formula  space group  system  functional  remark  result  experimental value
Sn2PtS6  C2/m  -  rev-vdW-DF2  -  mean atomic volume 21.6 Å³ per atom  -
CaPt2Ga2  P4/nmm  (100) surface, 4.1 Å film  r2SCAN+rVV10  doubtful  density of states N(E) averaged over approximately E_F ± 0.2 eV 0.278 states/eV per atom  -
Zr₂TiSe₃Te₃  P3m1, trigonal  P replacing Se (site 3 of 3), on 1 of 12 sublattice sites  HISS  doubtful: the average over energy may be far from the value at the Fermi level itself, and can even change the other way  density of states N(E) averaged over approximately E_F ± 0.4 eV 0.128 states/eV per atom  -
PdTe  R-3m  As substituting for Te, 1 in 14  LDA  doubtful: it includes the strain energy of another functional's geometry  substitutional energy 0.48 eV  -
Ru₂PtNiAl₄  P4mm, tetragonal  In replacing Ru (14-fold site), on 1 of 8 sublattice sites  rev-vdW-DF2  -  density of states N(E) averaged over approximately E_F ± 0.4 eV 0.334 states/eV per atom  -
CoIrAl2O8  Immm  -  PBEsol  doubtful  bulk modulus B 230 GPa  -
MgCu₂SiS₃Se  Cm, monoclinic  Cl replacing S (site 1 of 2), on 1 of 15 sublattice sites  MACE-MPA-0+D3(BJ) (machine-learned potential)  -  substitutional energy 0.46 eV  -
thortveitite-type Sc2Ge2O7  C2/m  W substituting for Sc, 1 in 8  PBEsol  -  total magnetic moment per cell 3 μ_B  -
Sc3PtC  Imma  neutral C vacancy, 30-atom cell, from the pure elements  PBEsol  -  formation enthalpy 0.97 eV  -
(101)-oriented Nb₅Mn surface  P4/mmm, tetragonal  9.1 Å slab  PBEsol  -  density of states N(E) averaged over approximately E_F ± 0.2 eV 1.071 states/eV per atom  -
(11-20)-oriented ordered Mg₀.₂₅Cd₀.₅Zn₀.₂₅S surface  R3m, rhombohedral  10.0 Å slab  r2SCAN+SOC  doubtful: it includes the strain energy of another functional's geometry  E_surf 0.49 J/m^2  -
ZnGeO₃ ilmenite  -  -  SevenNet-0 (machine-learned potential)  -  bulk modulus B 163 GPa  -
KIrS2  R-3m  (11-20) surface, 7.4 Å film  mBEEF  -  E_vac − E_CBM 3.07 eV  -
KAu₂PSe₄  I222, orthorhombic  neutral Se-site vacancy, simulation box of 32 atoms  HSE06  -  calculated widest DOS gap near the Fermi level E_F 1.824 eV; calculated energy gap between occupied and unoccupied states 1.824 eV  -
ErMn₂Si₂  I4/mmm, tetragonal  -  PBEsol  -  mean atomic volume 15.0 Å³ per atom  -
CdSbO₂F  P2₁/m, monoclinic  -  r2SCAN+D3(BJ)  -  mean atomic volume 15.3 Å³ per atom  -
Al₂TeSe₄  I4/m, tetragonal  -  LDA  -  bulk modulus B 29 GPa  -
(110)-oriented TiRu₅Al₄ surface  P4/mmm, tetragonal  4.2 Å slab  PBEsol  -  density of states N(E) averaged over approximately E_F ± 0.2 eV 1.540 states/eV per atom  -
LiCoPO₄  C2/c, monoclinic  neutral P-on-Co antisite defect, 42-atom cell, chemical potentials of the pure elements  r2SCAN  -  formation enthalpy 3.84 eV  -
(11-20)-oriented IrSb surface  P6₃/mmc, hexagonal  6.0 Å slab  r2SCAN  -  work function Φ 4.91 eV  -
Ba₂Sr₂O₃  Cmm2, orthorhombic  -  r2SCAN  -  bulk modulus B 39 GPa  -
(11-20)-oriented VNiGa surface  P-6m2, hexagonal  6.1 Å slab  PBEsol  -  density of states N(E) averaged over approximately E_F ± 0.2 eV 1.360 states/eV per atom  -
(11-20)-oriented PdAuIn surface  R-3m, rhombohedral  8.8 Å slab  r2SCAN  -  density of states N(E) averaged over approximately E_F ± 0.2 eV 0.320 states/eV per atom  -
Ba₃Zn₂Sn₂  C2/m, monoclinic  Al replacing Zn, on 1 of 8 sublattice sites  PBEsol  -  substitutional energy 0.06 eV  -
CaRhGa3  I4mm  (100) surface, 10.5 Å film  r2SCAN  -  work function Φ 3.89 eV  -
Ta₄MoRuC₂N₄  Cm, monoclinic  -  HSE06  doubtful: it includes the strain energy of another functional's geometry  formation enthalpy -0.49 eV atom⁻¹  -
(11-20)-oriented Mn₂ZnC surface  R3m, rhombohedral  7.0 Å slab  HSE06  -  net spin moment 1.48 Bohr magnetons per atom  -
W2MnB2  P4/mbm  neutral O interstitial, 30-atom cell  HSE06  not the ground state  density of states N(E) averaged over approximately E_F ± 0.4 eV 0.268 states/eV per atom; spin polarization ratio near the Fermi energy 15.00 %; total magnetic moment per cell 17.59 μ_B  -
VTaO4  P21/c  (010) surface, 9.4 Å film  r2SCAN  -  E_vac − E_CBM 5.33 eV  -
(001)-oriented V₂TiMoO₈ surface  Immm, orthorhombic  9.8 Å slab  HSE06  -  E_vac − E_VBM 5.46 eV  -
GeBiSbTe₄  C2/m, monoclinic  2D sheet, 1L nanosheet  HSE06@PBE  -  calculated band gap 1.21 eV  bulk GeBiSbTe4 (trigonal, R-3m): band gap = 0.2 eV
BaHfN2  P4/nmm  P substituting for N (6-fold site), 1 in 16  r2SCAN  -  a 4.147 Å; c 8.624 Å; mean distance between the dopant and the closest atom 2.423 Å; per-atom volume change ΔV/V_0 3.498 %  -